Computed values

When the initial uptake of Mo(CO)6 after the inhibitor butylamine (100 Pa; a layer with a one-molecule gap in each cell wherever it stays) on bare Mo(110) versus amorphous Si3N4 with surface densities of 4.3 nm⁻² NH2 and 4.3 nm⁻² NH (precursor gas at 10 Pa) is calculated with transition-state theory on r2SCAN+rVV10 (no better than guessing on published processes) (remark: this method missed its lab check on sticking probabilities; first steps on ideal surfaces, not a film's selectivity; one patch of a glass that a learned potential made; the slab has a lower form; this approach missed its lab check on selectivity; uptake on Si3N4 may be too low), the log10(R_Mo(110)/R_Si3N4) for uptake at 150 °C is -7.1.